First-principles data

According to DFT-HSE06, the (100) surface of WCo2Ni in I4/mmm (5.4 Å film) has a density of states within about 0.2 eV of the Fermi level of 0.841 states/eV per atom. At the DFT (LDA) level, the (10-10) surface of InTeS2 in R-3m (4.4 Å film) (remark: doubtful) shows a density of states within about 0.2 eV of the Fermi level of 0.438 states/eV per atom. At the WC level, CaAuIn(100) surface in Pnma, no. 62 (10.9 Å thick layer) shows a density of states within about 0.2 eV of the Fermi level of 0.512 states/eV per atom. At the DFT-PBEsol level, Mn2ZrGe2 in I4/mmm, no. 139 shows a density of states within about 0.2 eV of the Fermi level of 0.446 states/eV per atom, a spin polarisation near the Fermi level of 8.12 %, a shear modulus (Hill average) of 70.48 GPa, a Young's modulus (Hill average) of 184.4 GPa, an elastic constant C11 of 210.0 GPa and an elastic constant C12 of 159.1 GPa. According to r2SCAN+rVV10, Ta3Ni2(110) surface in I4/mmm, no. 139 (6.7 Å thick layer) has a density of states within about 0.2 eV of the Fermi level of 1.225 states/eV per atom. At the DFT-r2SCAN level, MnAg3Se4(100) surface in I-42m, no. 121 (8.8 Å thick layer) shows a density of states within about 0.2 eV of the Fermi level of 0.394 states/eV per atom, a spin polarisation near the Fermi level of 60.32 % and a largest spin moment on one atom of 3.660 μB. At the r2SCAN+SOC level, ThCd2(10-11) surface in P6/mmm, no. 191 (13.3 Å thick layer) (remark: doubtful) shows a density of states within about 0.2 eV of the Fermi level of 0.776 states/eV per atom. At the DFT-PBEsol level, Ta4VGe3(101) surface in I4/mcm, no. 140 (11.1 Å thick layer) shows a density of states within about 0.2 eV of the Fermi level of 0.554 states/eV per atom. At the PBEsol+SOC level, MnGaAl2 in I4/mmm, no. 139 shows a density of states within about 0.2 eV of the Fermi level of 0.350 states/eV per atom, a largest spin moment on one atom of 2.042 μB and a largest orbital moment on one atom, in size of 0.011 μB. According to DFT-r2SCAN, Hf3Cr2N5(110) surface in I4/mmm, no. 139 (8.8 Å thick layer) has a density of states within about 0.2 eV of the Fermi level of 0.184 states/eV per atom and a largest spin moment on one atom of 3.208 μB. According to PBEsol+U+SOC, EuPdP in P63/mmc, no. 194 has a density of states within about 0.2 eV of the Fermi level of 0.967 states/eV per atom, a largest spin moment on one atom of 6.538 μB and a largest orbital moment on one atom, in size of 0.432 μB. According to DFT-HSE06, AgSn2Bi in P21/m, no. 11 has a density of states within about 0.2 eV of the Fermi level of 0.393 states/eV per atom. According to GAM, V3W3Cr2(010) surface in Immm, no. 71 (4.3 Å thick layer) has a density of states within about 0.2 eV of the Fermi level of 1.513 states/eV per atom. At the DFT-PBEsol level, the (001) surface of Ca2Pd2Au3 in C2/m (6.4 Å film) shows a density of states within about 0.2 eV of the Fermi level of 0.442 states/eV per atom. According to DFT-PBEsol, PdNi2(100) surface in Immm, no. 71 (3.9 Å thick layer) has a density of states within about 0.2 eV of the Fermi level of 1.776 states/eV per atom, a spin polarisation near the Fermi level of -77.78 % and a largest spin moment on one atom of 0.850 μB. At the DFT-r2SCAN level, Au5Ag2Cu in I4/mmm (remark: doubtful) shows a density of states within about 0.2 eV of the Fermi level of 0.231 states/eV per atom. At the WC level, Mg2Rh(110) surface in I4/mmm, no. 139 (8.9 Å thick layer) (remark: doubtful) shows a density of states within about 0.2 eV of the Fermi level of 0.482 states/eV per atom. According to DFT-PBEsol, the (110) surface of YbPdBi in F-43m (4.7 Å film) has a density of states within about 0.2 eV of the Fermi level of 5.037 states/eV per atom. At the DFT-r2SCAN level, the (111) surface of TiRh3 in Pm-3m (13.2 Å film) shows a density of states within about 0.2 eV of the Fermi level of 0.951 states/eV per atom. At the optPBE-vdW level, La3In2Ga2(001) surface in C2/m, no. 12 (7.8 Å thick layer) shows a density of states within about 0.2 eV of the Fermi level of 1.089 states/eV per atom. At the DFT-r2SCAN level, a (110) film of TiRu2Si (about 15 Å thick, with Sn for the outermost Si) shows a density of states within about 0.2 eV of the Fermi level of 0.342 states/eV per atom. At the HISS level, HfPdAu2(001) surface in Pmmn, no. 59 (20.0 Å thick layer) shows a density of states within about 0.2 eV of the Fermi level of 0.337 states/eV per atom. At the DFT-r2SCAN level, Sc2InS(11-20) surface in R3m, no. 160 (3.5 Å thick layer) shows a density of states within about 0.2 eV of the Fermi level of 1.103 states/eV per atom. At the DFT-r2SCAN level, Co2AgCu(100) surface in I4/mmm, no. 139 (5.3 Å thick layer) (remark: doubtful) shows a density of states within about 0.2 eV of the Fermi level of 0.562 states/eV per atom and a spin polarisation near the Fermi level of -52.45 %.